Computed values

At the LC-ωPBE-D3(BJ)/SMD//B3LYP-D4 level, the solution-phase oxidation by HO2⁻ of the Ge–Si linkage in Ge(OH)2F–SiH3 (a cluster mimicking SiGe, with water as solvent) (3 further explicit waters, etchant at 1 mol/L, multistep oxidation) (remark: this method missed its lab check) shows a Gibbs energy of the second transition state relative to the separated reactants (Si-O forms and Ge-O breaks, 25 °C) of 18.3 kJ/mol, a Gibbs energy of the second intermediate relative to the separated reactants, with the bond intact, 25 °C of 14.5 kJ/mol and a Gibbs energy of the third transition state relative to the separated reactants (Ge-O forms, Ge-Si breaks, O-O breaks and H transfer, 25 °C) of 30.2 kJ/mol.
At the r2SCAN-D4/SMD//B3LYP-D4 level, the wet-etch step in which aqueous OH⁻ breaks the Ge-Si bond of the SiGe cluster model Ge(SiH3)2F-SiH3 (3 further explicit waters, etchant at 1 mol/L, associative path) (remark: this method missed its lab check; no saddle was found, so a constrained structure stands in for it) shows a G(TS2) − G(separated reactants) for the Ge–Si bond-breaking step at 25 °C of 96.3 kJ/mol.
At the LC-ωPBE-D3(BJ)/SMD//B3LYP-D4 level, the reaction of H3O⁺(aq) with the SiGe model cluster Ge(OH)3-SiH3 that hydrolyzes the Ge–Si bond (3 further explicit waters, etchant at 1 mol/L, dissociative path) (remark: this method missed its lab check; no saddle was found, so a constrained structure stands in for it; probably too high, as the hydronium must stay beside the bond) shows a Gibbs free energy of TS2 (Ge–O bond formation with H transfer) relative to the separated reactants at 25 °C of 190.3 kJ/mol.
According to LC-ωPBE-D3(BJ)/SMD//B3LYP-D4, the reaction of H3O⁺(aq) with the SiO2 model cluster SiF3-OSiH3 that hydrolyzes the Si–O bond (6 further explicit waters, etchant at 1 mol/L, associative path) (remark: this method missed its lab check; in ωB97M-V/SMD it lies below a neighboring minimum, so is no barrier from that side; probably too high, as the hydronium must stay beside the bond) has a free energy of the hydrogen-transfer transition state TS2 with respect to the isolated reactants at 25 °C of 23.5 kJ/mol.
At the ωB97M-V/C-PCM//B3LYP-D4 level, the aqueous cleavage of the Si-H bond of Si(SiH3)3-H (a cluster model of silicon) by F⁻ (no further explicit waters, etchant at 1 mol/L, associative path) (remark: this method missed its lab check; no saddle was found, so a constrained structure stands in for it; in ωB97M-V/SMD it lies below a neighboring minimum, so is no barrier from that side; with so few waters the separated reactants lie too high, so the etchant seems too reactive) shows a G(TS2) − G(separated reactants) for the Si–H bond-breaking step at 25 °C of 63.7 kJ/mol.
At the PBE0-D3(BJ)/SMD//B3LYP-D4 level, the rupture of the Zr–O linkage of Zr(OH)3–OSi(OH)3 (a molecular model of zirconium silicate) on reaction with HCl in water (3 further explicit waters, etchant at 1 mol/L, its parts already together, a path on which the metal first binds the new group) (remark: this method missed its lab check; includes the metal's uptake of water; the metal may hold too few waters; forms with a further bridge, which can be much lower, were left out) shows a TS2 free energy vs. free reactants (2 H transfers, 25 °C) of -26.0 kJ/mol.
According to ωB97M-V/SMD//B3LYP-D4, H3PO4-assisted hydrolysis of the Si–N bond in the silicon nitride cluster model Si(NH2)3-NH2 in aqueous solution (3 further explicit waters, etchant at 1 mol/L, associative path) (remark: this method missed its lab check; in ωB97M-V/SMD it lies below a neighboring minimum, so is no barrier from that side) has a TS2 free energy vs. free reactants (2 H transfers, 25 °C) of -17.6 kJ/mol.
At the LC-ωPBE-D3(BJ)/SMD//B3LYP-D4 level, the wet-etch step in which aqueous HF2⁻ breaks the Si-Ge bond of the SiGe cluster model Si(GeH3)(OH)F-GeH3 (3 further explicit waters, etchant at 1 mol/L, associative path) (remark: this method missed its lab check; the vibrations don't confirm a saddle) shows a G(TS2) − G(separated reactants) for the Si–Ge bond-breaking step at 25 °C of 62.9 kJ/mol.
At the LC-ωPBE-D3(BJ)/SMD//B3LYP-D4 level, the wet-etch step in which aqueous OH⁻ breaks the Si-Ge bond of the SiGe cluster model SiH2(GeH3)-GeH3 (4 further explicit waters, etchant at 1 mol/L, associative path) (remark: this method missed its lab check; no saddle was found, so a constrained structure stands in for it) shows a G(TS2) − G(separated reactants) for the Si–Ge bond-breaking step at 25 °C of 55.0 kJ/mol.
At the LC-ωPBE-D3(BJ)/SMD//B3LYP-D4 level, the breaking of the Si-N bond of the SiN_x model cluster Si(NHSiH3)F2-NHSiH3 by the H3PO4/H3O⁺ pair in water (3 further explicit waters, etchant at 1 mol/L, its parts already together, associative path) (remark: this method missed its lab check; the vibrations don't confirm a saddle) shows a G(TS2) − G(separated reactants) for the Si–N bond-breaking step at 25 °C of 16.0 kJ/mol.
At the r2SCAN-D4/SMD//B3LYP-D4 level, aqueous hydrolysis of the Si-O bond joining Si(CH2Cl)(CH3)2 and OSiH3 in a silylated-oxide or low-k-film cluster model, with water as the only reagent (3 further explicit waters, in pure water, associative path) (remark: this method missed its lab check; in ωB97M-V/SMD it lies below a neighboring minimum, so is no barrier from that side) shows a free energy of the hydrogen-transfer transition state TS2 with respect to the isolated reactants at 25 °C of 109.5 kJ/mol.
According to ωB97M-V/C-PCM//B3LYP-D4, the aqueous cleavage of the Si-F bond of Si(OH)3-F by water (4 further explicit waters, in pure water, associative path) (remark: this method missed its lab check; in ωB97M-V/SMD it lies below a neighboring minimum, so is no barrier from that side) has a free energy of the hydrogen-transfer transition state TS2 with respect to the isolated reactants at 25 °C of 44.7 kJ/mol.
According to LC-ωPBE-D3(BJ)/SMD//B3LYP-D4, the SiH(OH)2-GeH3 + OH⁻ + N(CH3)4⁺ reaction (aqueous, Si-Ge cleavage, SiGe cluster model) (3 further explicit waters, etchant at 1 mol/L, its parts already together, associative path) (remark: this method missed its lab check; in ωB97M-V/SMD it lies below a neighboring minimum, so is no barrier from that side) has a G(TS2) − G(separated reactants) for the Si–Ge bond-breaking step at 25 °C of 11.6 kJ/mol.
According to r2SCAN-D4/SMD//B3LYP-D4, the splitting of the Si–Cl bond in Si(SiH3)3–Cl (a cluster mimicking Si after halogen-based etching) on reaction with H3PO4 under aqueous conditions (3 further explicit waters, etchant at 1 mol/L, associative path) (remark: this method missed its lab check; no saddle was found, so a constrained structure stands in for it) has a G(TS2) − G(separated reactants) for the Si–Cl bond-breaking step at 25 °C of 48.6 kJ/mol.
According to r2SCAN-D4/SMD//B3LYP-D4, the aqueous oxidation of the Si-Si bond of Si(OH)3-Si(SiH3)3 (a cluster model of silicon) by peracetic acid (3 further explicit waters, etchant at 1 mol/L, multistep oxidation) (remark: this method missed its lab check; in ωB97M-V/SMD it lies below a neighboring minimum, so is no barrier from that side) has a free energy of the hydrogen-transfer transition state TS2 with respect to the isolated reactants at 25 °C of 36.8 kJ/mol.
At the LC-ωPBE-D3(BJ)/SMD//B3LYP-D4 level, the aqueous cleavage of the W-O bond of WO2(OH)-OWO2OH (a cluster model of WO3) by F⁻ (1 further explicit water, etchant at 1 mol/L, a path on which the metal first binds the new group) (remark: this method missed its lab check; in ωB97M-V/SMD it lies below a neighboring minimum, so is no barrier from that side; includes the metal's uptake of water; the metal may hold too few waters; with so few waters the separated reactants lie too high, so the etchant seems too reactive; forms with a further bridge, which can be much lower, were left out) shows a Gibbs energy of the second transition state relative to the separated reactants (W-O forms, W-O breaks and H transfer, 25 °C) of -59.9 kJ/mol.